Calculated properties

With MACE-MPA-0 (machine-learned potential), we obtain for Y4ZnAl3 (P4/mmm) a shear modulus (VRH average) of 36.12 GPa, a polycrystalline Young's modulus (Hill) of 90.86 GPa, a single-crystal elastic constant C11 of 92.02 GPa, a single-crystal elastic constant C12 of 45.45 GPa, a single-crystal elastic constant C13 of 51.00 GPa and a single-crystal elastic constant C33 of 83.32 GPa.
With PET-OMAD-S (machine-learned potential), we obtain for Sn2SiGe5C2 (Cm) a shear modulus (VRH average) of 39.36 GPa, a polycrystalline Young's modulus (Hill) of 102.3 GPa, a highest Gamma-point phonon wavenumber of the calculated cell of 602.6 cm^-1, an alloy formation enthalpy from the Cm parent compounds SnSi3C and SnGe3C of 17.07 meV/atom, a ν_VRH of 0.300 and an estimated Vickers hardness (empirical correlation) of 5.943 GPa.
Calculations on Au2In3 (P6_3/mmc) with PET-OMAD-S (machine-learned potential) yield a shear modulus (VRH average) of 14.37 GPa, a polycrystalline Young's modulus (Hill) of 40.40 GPa, a single-crystal elastic constant C11 of 81.43 GPa, a single-crystal elastic constant C12 of 67.02 GPa, a single-crystal elastic constant C13 of 58.93 GPa and a single-crystal elastic constant C33 of 116.2 GPa.
Calculations on LaPtPdIn (P6_3mc) with PET-OMAD-S (machine-learned potential) yield a shear modulus (VRH average) of 26.52 GPa, a polycrystalline Young's modulus (Hill) of 72.85 GPa, a single-crystal elastic constant C11 of 142.4 GPa, a single-crystal elastic constant C12 of 94.79 GPa, a single-crystal elastic constant C13 of 69.12 GPa and a single-crystal elastic constant C33 of 122.3 GPa.
Calculations on PtSbSe (P3m1) with PET-OMat-S (machine-learned potential) yield a shear modulus (VRH average) of 17.70 GPa, a polycrystalline Young's modulus (Hill) of 49.14 GPa, a single-crystal elastic constant C11 of 102.7 GPa, a single-crystal elastic constant C12 of 65.22 GPa, a single-crystal elastic constant C13 of 54.62 GPa and a single-crystal elastic constant C33 of 105.3 GPa.
Calculations on Ag2Se2S (C2/m) with PET-OMat-S (machine-learned potential) yield a shear modulus (VRH average) of 7.38 GPa, a polycrystalline Young's modulus (Hill) of 20.89 GPa, a highest Gamma-point phonon wavenumber of the calculated cell of 352.2 cm^-1, a ν_VRH of 0.414, a speed of sound (longitudinal, polycrystalline) of 3.016 km/s and an aggregate shear-wave velocity VS of 1.153 km/s.
Calculations on Cs2Ga2P2O (C2/m) with SevenNet-l3i5 (machine-learned potential) yield a shear modulus (VRH average) of 10.69 GPa, a polycrystalline Young's modulus (Hill) of 27.08 GPa, a highest Gamma-point phonon wavenumber of the calculated cell of 528.6 cm^-1, a ν_VRH of 0.266, a speed of sound (longitudinal, polycrystalline) of 2.794 km/s and an aggregate shear-wave velocity VS of 1.577 km/s.
With PET-OMAD-S (machine-learned potential), we obtain for HfZrTiPtAu2Al3 (Pm) a shear modulus (VRH average) of 58.13 GPa, a polycrystalline Young's modulus (Hill) of 153.3 GPa, a highest Gamma-point phonon wavenumber of the calculated cell of 354.0 cm^-1, an alloy formation enthalpy from the Amm2 parent compounds HfZr2PtAu2Al3 and HfTi2PtAu2Al3 of 1.323 meV/atom, a ν_VRH of 0.319 and a speed of sound (longitudinal, polycrystalline) of 4.550 km/s.
With PET-MAD-S 1.6 (machine-learned potential), we obtain for HfNbWC3 (P3m1) a shear modulus (VRH average) of 158.9 GPa, a polycrystalline Young's modulus (Hill) of 399.0 GPa, a single-crystal elastic constant C11 of 479.7 GPa, a single-crystal elastic constant C12 of 167.2 GPa, a single-crystal elastic constant C13 of 178.8 GPa and a single-crystal elastic constant C33 of 436.4 GPa.
Calculations on Ti2WGe2 (P4/mbm) with PET-OMat-S (machine-learned potential) yield a shear modulus (VRH average) of 92.26 GPa, a polycrystalline Young's modulus (Hill) of 233.2 GPa, a single-crystal elastic constant C11 of 288.9 GPa, a single-crystal elastic constant C12 of 162.4 GPa, a single-crystal elastic constant C13 of 94.73 GPa and a single-crystal elastic constant C33 of 229.8 GPa.
With PET-OMAD-S+D3(BJ) (machine-learned potential), we obtain for Al4SeS3Te2 (Cm) a shear modulus (VRH average) of 21.46 GPa, a polycrystalline Young's modulus (Hill) of 51.79 GPa, a highest Gamma-point phonon wavenumber of the calculated cell of 477.4 cm^-1, an alloy formation enthalpy from the I41md parent compounds Al2Se2Te and Al2S2Te of 0.638 meV/atom, a ν_VRH of 0.206 and a speed of sound (longitudinal, polycrystalline) of 3.955 km/s.
With PET-OMat-S (machine-learned potential), we obtain for HfTa3C2As2 (P3m1) a shear modulus (VRH average) of 130.5 GPa, a polycrystalline Young's modulus (Hill) of 322.1 GPa, a single-crystal elastic constant C11 of 333.6 GPa, a single-crystal elastic constant C12 of 105.4 GPa, a single-crystal elastic constant C13 of 141.2 GPa and a single-crystal elastic constant C33 of 386.4 GPa.
With SevenNet-l3i5 (machine-learned potential), we obtain for Ba3La2Y2O9 (R3) a shear modulus (VRH average) of 40.15 GPa, a polycrystalline Young's modulus (Hill) of 105.0 GPa, a single-crystal elastic constant C11 of 152.4 GPa, a single-crystal elastic constant C12 of 71.65 GPa, a single-crystal elastic constant C13 of 47.61 GPa and a single-crystal elastic constant C33 of 180.8 GPa.
With MACE-MPA-0 (machine-learned potential), we obtain for LiCd2GaS4 (I-42m) a shear modulus (VRH average) of 18.65 GPa, a polycrystalline Young's modulus (Hill) of 49.08 GPa, a single-crystal elastic constant C11 of 56.85 GPa, a single-crystal elastic constant C12 of 34.54 GPa, a single-crystal elastic constant C13 of 38.77 GPa and a single-crystal elastic constant C33 of 62.66 GPa.
With EAM (force field), we obtain for Co8Pt3 (C2/m) a shear modulus (VRH average) of 54.29 GPa, a polycrystalline Young's modulus (Hill) of 149.3 GPa, a highest Gamma-point phonon wavenumber of the calculated cell of 268.7 cm^-1, a ν_VRH of 0.375, a speed of sound (longitudinal, polycrystalline) of 4.506 km/s and an aggregate shear-wave velocity VS of 2.017 km/s.
Calculations on In6GaAs2Sb5 (R3m) with PET-OMAD-S (machine-learned potential) yield a shear modulus (VRH average) of 21.22 GPa, a polycrystalline Young's modulus (Hill) of 55.06 GPa, a single-crystal elastic constant C11 of 75.99 GPa, a single-crystal elastic constant C12 of 29.07 GPa, a single-crystal elastic constant C13 of 28.53 GPa and a single-crystal elastic constant C33 of 83.06 GPa.
With GGA-PBEsol, we obtain for BaPb4Se5 (Immm) a shear modulus (VRH average) of 24.53 GPa, a polycrystalline Young's modulus (Hill) of 63.28 GPa, a ν_VRH of 0.290, a speed of sound (longitudinal, polycrystalline) of 3.302 km/s and an aggregate shear-wave velocity VS of 1.797 km/s.
With PET-MAD-S 1.6 (machine-learned potential), we obtain for Na3Tl2Br5 (C2/m) a shear modulus (VRH average) of 8.78 GPa, a polycrystalline Young's modulus (Hill) of 22.89 GPa, a ν_VRH of 0.303, a speed of sound (longitudinal, polycrystalline) of 2.582 km/s, an aggregate shear-wave velocity VS of 1.373 km/s and an elastic-constant Debye temperature TD of 145.0 K.
With PET-OMAD-S+D3(BJ) (machine-learned potential), we obtain for Mo5S3Se7 (Cm) a shear modulus (VRH average) of 46.42 GPa, a polycrystalline Young's modulus (Hill) of 114.8 GPa and a ν_VRH of 0.236.
Calculations on Sn2Ge3C (Cm) with PET-MAD-S 1.6 (machine-learned potential) yield a shear modulus (VRH average) of 37.40 GPa, a polycrystalline Young's modulus (Hill) of 94.63 GPa, a ν_VRH of 0.265, a speed of sound (longitudinal, polycrystalline) of 4.472 km/s, an aggregate shear-wave velocity VS of 2.527 km/s and an elastic-constant Debye temperature TD of 298.3 K.
Calculations on MgPb2SSe2 (P3m1) with PET-OMat-S (machine-learned potential) yield a shear modulus (VRH average) of 25.15 GPa, a polycrystalline Young's modulus (Hill) of 64.48 GPa, a single-crystal elastic constant C11 of 75.81 GPa, a single-crystal elastic constant C12 of 33.43 GPa, a single-crystal elastic constant C13 of 36.31 GPa and a single-crystal elastic constant C33 of 80.53 GPa.
With PET-MAD-S 1.6 (machine-learned potential), we obtain for LaY5Sb6 (C2/m) a shear modulus (VRH average) of 32.16 GPa, a polycrystalline Young's modulus (Hill) of 80.97 GPa, a ν_VRH of 0.259, a speed of sound (longitudinal, polycrystalline) of 4.087 km/s, an aggregate shear-wave velocity VS of 2.331 km/s and an elastic-constant Debye temperature TD of 246.3 K.
With PET-OMat-S (machine-learned potential), we obtain for CoCuAl12 (Cmmm) a shear modulus (VRH average) of 25.65 GPa, a polycrystalline Young's modulus (Hill) of 70.13 GPa, a highest Gamma-point phonon wavenumber of the calculated cell of 325.6 cm^-1, an alloy formation enthalpy from the I4/mmm parent compounds CuAl6 and CoAl6 of 8.497 meV/atom, a ν_VRH of 0.367 and a speed of sound (longitudinal, polycrystalline) of 5.931 km/s.
Calculations on chalcopyrite MgSnAs2 with PET-OMAD-S (machine-learned potential) yield a shear modulus (VRH average) of 20.44 GPa, a polycrystalline Young's modulus (Hill) of 53.81 GPa, a single-crystal elastic constant C11 of 65.92 GPa, a single-crystal elastic constant C12 of 40.10 GPa, a single-crystal elastic constant C13 of 40.43 GPa and a single-crystal elastic constant C33 of 65.82 GPa.
With PET-OMat-S (machine-learned potential), we obtain for Ti3Pd2PtGe2Si (Amm2) a shear modulus (VRH average) of 64.05 GPa, a polycrystalline Young's modulus (Hill) of 169.2 GPa, a highest Gamma-point phonon wavenumber of the calculated cell of 351.2 cm^-1, an alloy formation enthalpy from the P-62m parent compounds Ti3Pd3Ge2Si and Ti3Pt3Ge2Si of -4.332 meV/atom, a ν_VRH of 0.321 and a speed of sound (longitudinal, polycrystalline) of 5.312 km/s.
Calculations on RbSrCl3 (Pnma) with GGA-PBEsol yield a shear modulus (VRH average) of 8.26 GPa, a polycrystalline Young's modulus (Hill) of 21.96 GPa, a ν_VRH of 0.330, a speed of sound (longitudinal, polycrystalline) of 3.376 km/s and an aggregate shear-wave velocity VS of 1.702 km/s.
With r2SCAN+D3(BJ), we obtain for InS2 (C2/m) a shear modulus (VRH average) of 15.74 GPa, a polycrystalline Young's modulus (Hill) of 41.31 GPa and a ν_VRH of 0.312.
With MACE-MPA-0+D3(BJ) (machine-learned potential), we obtain for BaSrCu2O3 (P-1) a shear modulus (VRH average) of 17.74 GPa, a polycrystalline Young's modulus (Hill) of 47.62 GPa, a highest Gamma-point phonon wavenumber of the calculated cell of 744.2 cm^-1, an alloy formation enthalpy from the C2/m parent compounds Ba2Cu2O3 and Sr2Cu2O3 of 12.42 meV/atom, a ν_VRH of 0.342 and a speed of sound (longitudinal, polycrystalline) of 3.916 km/s.
Calculations on CrRuPt4 (Amm2) with PET-OMat-S (machine-learned potential) yield a shear modulus (VRH average) of 71.78 GPa, a polycrystalline Young's modulus (Hill) of 194.3 GPa, a highest Gamma-point phonon wavenumber of the calculated cell of 189.2 cm^-1, an alloy formation enthalpy from the P-62m parent compounds CrRu5 and CrPt5 of -6.441 meV/atom, a ν_VRH of 0.354 and a speed of sound (longitudinal, polycrystalline) of 4.267 km/s.
With SevenNet-l3i5 (machine-learned potential), we obtain for Li2BeGe (Imm2) a shear modulus (VRH average) of 30.94 GPa, a polycrystalline Young's modulus (Hill) of 81.36 GPa, a single-crystal elastic constant C11 of 105.5 GPa, a single-crystal elastic constant C12 of 56.98 GPa, a single-crystal elastic constant C44 of 36.42 GPa and a ν_VRH of 0.315.
Calculations on NaBa4Ta3O12 (Im-3m) with GGA-PBEsol yield a shear modulus (VRH average) of 85.47 GPa, a polycrystalline Young's modulus (Hill) of 212.2 GPa, a single-crystal elastic constant C11 of 268.1 GPa, a single-crystal elastic constant C12 of 71.26 GPa, a single-crystal elastic constant C44 of 77.78 GPa and a ν_VRH of 0.242.
Calculations on In2Al3P3As2 (Cm) with SG4 yield a shear modulus (VRH average) of 35.57 GPa, a polycrystalline Young's modulus (Hill) of 92.04 GPa, a ν_VRH of 0.294 and an estimated Vickers hardness (empirical correlation) of 5.372 GPa.